{"compound": "(11-20)-oriented RbPtO6I surface", "space_group": "P312", "system": "5.2 Å film", "method": "hybrid DFT (HSE06)", "mean distance to the nearest neighbour [Å]": 1.921, "distance between the film's outermost nuclei [Å]": 4.638, "shortest distance between two atoms [Å]": 1.767}
{"compound": "cobalt distannide (CoSn2)", "space_group": "I4/mcm", "system": "(100) facet, 12.6 Å film", "method": "DFT (LDA)", "work function [eV]": 4.49}
{"compound": "FeIr6Pt", "space_group": "P4/mmm", "system": "neutral Fe vacancy, 32-atom cell", "method": "DFT (PBEsol)", "density of states within about 0.4 eV of the Fermi level [states/eV per atom]": 1.190, "spin polarisation near the Fermi level [%]": 10.01, "largest spin moment on one atom [μB]": 2.252}
{"compound": "Ti4C3O", "space_group": "R-3m", "method": "MACE-MPA-0 (machine-learned potential)", "volume [Å³ per atom]": 10.1}
{"compound": "Ca2LaAlN", "space_group": "P4/mmm", "system": "neutral Ca antisite on the La site, 30-atom cell", "method": "r2SCAN+SOC", "density of states within about 0.4 eV of the Fermi level [states/eV per atom]": 0.695}
{"compound": "Rb2TlBr3", "space_group": "Immm", "method": "AM05", "remark": "doubtful", "hole mass (harmonic mean over directions) [m_e]": 1.164}
{"compound": "WMoS2Te2", "space_group": "P2/m", "system": "two-dimensional (2D) nanosheet, 1 layer", "method": "HISS", "remark": "doubtful", "ionization potential [eV]": 4.87}
{"compound": "(100)-oriented YCo2Ge2 surface", "space_group": "I4/mmm", "system": "3.9 Å film", "method": "DFT (r2SCAN)", "density of states within about 0.2 eV of the Fermi level [states/eV per atom]": 0.936}
{"compound": "bcc molybdenum", "system": "substitutional Si impurity, 1 in 32", "method": "DFT (PBEsol)", "remark": "doubtful", "substitution energy [eV]": -0.74}
{"compound": "(110)-oriented Zr4CoPd surface", "space_group": "P4/mcc", "system": "9.1 Å film", "method": "DFT (r2SCAN)", "computed band gap [eV]": 0.00}
{"compound": "Na2NiSe2", "space_group": "Cmc21", "method": "DFT (PBEsol)", "transverse speed of sound in a polycrystal [km/s]": 1.904, "elastic Debye temperature [K]": 230.4}
{"compound": "TiFe2Al5", "space_group": "I4/mmm", "system": "(100) surface, 3.9 Å film", "method": "MACE-MPA-0 (machine-learned potential)", "surface energy [J/m²]": 1.73}
{"compound": "LaPd2GeSb", "space_group": "P4/nmm", "system": "(110) surface, 6.7 Å film", "method": "hybrid DFT (HSE06)", "work function [eV]": 4.07}
{"compound": "Ir5CoAl4", "system": "(110) film, about 8 Å thick, with Rh for the outermost Co", "method": "DFT (r2SCAN)", "density of states within about 0.2 eV of the Fermi level [states/eV per atom]": 0.594, "spin polarisation near the Fermi level [%]": -8.68, "largest spin moment on one atom [μB]": 2.245}
{"compound": "Y6As2PTe3", "space_group": "P-1", "system": "Se dopant on a Te site (site 2 of 2), 1 in 9", "method": "DFT (LDA)", "density of states within about 0.4 eV of the Fermi level [states/eV per atom]": 0.352}
{"compound": "LaPtInGa2", "space_group": "P4/nmm", "system": "neutral Pt-site vacancy, 30-atom cell, from the pure elements", "method": "r2SCAN+SOC", "remark": "doubtful: it includes the strain energy of another functional's geometry", "defect formation energy [eV]": 1.96}
{"compound": "SrCa2LaRu", "space_group": "P4/mmm", "method": "hybrid DFT (HSE06)", "density of states within about 0.4 eV of the Fermi level [states/eV per atom]": 0.735}
{"compound": "(10-10)-oriented Hf6CuTe2 surface", "space_group": "P-62m", "system": "13.0 Å film", "method": "DFT (r2SCAN)", "mean distance to the nearest neighbour [Å]": 2.783, "distance between the film's outermost nuclei [Å]": 11.21, "shortest distance between two atoms [Å]": 2.591}
{"compound": "(110)-oriented BaMgH4 surface", "space_group": "Cmcm", "system": "7.9 Å film", "method": "r2SCAN+SOC", "computed band gap [eV]": 2.82}
{"compound": "Mo2S3Te", "space_group": "P2/m", "system": "neutral S self-interstitial, 24-atom cell", "method": "HSEsol", "remark": "doubtful: the cell, or its vacuum, may be too small for this result", "computed widest gap near the Fermi level [eV]": 0.367, "computed gap between filled and empty levels [eV]": 0.367}
{"compound": "PdPtSb2", "space_group": "P-3m1", "method": "PBEsol+DMFT", "largest lasting moment of a d shell in the paramagnet [μB]": 0.025, "largest instantaneous moment of a d shell [μB]": 0.712, "mass enhancement of the quasiparticles": 1.010}
{"compound": "Sc2Rh3Ga", "space_group": "P-3m1", "system": "neutral Rh-site vacancy (next to 3 Ga and 5 Sc), 36-atom cell", "method": "hybrid DFT (HSE06)", "density of states within about 0.4 eV of the Fermi level [states/eV per atom]": 0.259}
{"compound": "Y2Pt3PdGe4", "space_group": "C222", "system": "Cu dopant on a Pt site (4-fold site), 1 in 9", "method": "DFT (r2SCAN)", "density of states within about 0.4 eV of the Fermi level [states/eV per atom]": 0.425}
{"compound": "Cd2SSe", "space_group": "R3m", "system": "neutral Se antisite on the S site (site 1 of 4), 48-atom cell, from the pure elements", "method": "MACE-MPA-0 (machine-learned potential)", "defect formation energy [eV]": -0.02}
{"compound": "CuBiO3", "space_group": "P21/c", "system": "(001) surface, 16.7 Å film", "method": "hybrid DFT (HSE06)", "computed smallest direct gap [eV]": 2.069}
{"compound": "CaPtH4", "system": "(001) slab, about 10 Å thick (on the ordered crystal's own axes), with Cl for the outermost H", "method": "HSE12", "remark": "doubtful: this k-mesh is coarse for a metal", "work function [eV]": 4.39}
{"compound": "Rh2Ga2Ge", "space_group": "P-3m1", "system": "Pb dopant on a Ga site, 1 in 12", "method": "r2SCAN+SOC", "density of states within about 0.4 eV of the Fermi level [states/eV per atom]": 0.442}
{"compound": "(11-20)-oriented La2CoCuO6 surface", "space_group": "R-3", "system": "8.2 Å film", "method": "DFT (PBEsol)", "density of states within about 0.2 eV of the Fermi level [states/eV per atom]": 0.556, "spin polarisation near the Fermi level [%]": -68.19, "largest spin moment on one atom [μB]": 1.931}
{"compound": "(110)-oriented CrNiN2 surface", "space_group": "I-42d", "system": "7.6 Å film", "method": "DFT (PBEsol)", "net moment [μB per atom]": 0.06}
{"compound": "Nb4GeC2Sb", "space_group": "P-6m2", "system": "Ga dopant on a Ge site, 1 in 4", "method": "hybrid DFT (HSE06)", "density of states within about 0.4 eV of the Fermi level [states/eV per atom]": 0.378}
{"compound": "NiAuSnBi", "space_group": "P3m1", "system": "(11-20) surface, 6.3 Å film", "method": "DFT (r2SCAN)", "mean distance to the nearest neighbour [Å]": 2.595, "distance between the film's outermost nuclei [Å]": 4.622, "shortest distance between two atoms [Å]": 2.506}
{"compound": "(110)-oriented Mg4ZnGa surface", "space_group": "P4/mmm", "system": "9.2 Å film", "method": "DFT (PBEsol)", "work function [eV]": 3.87}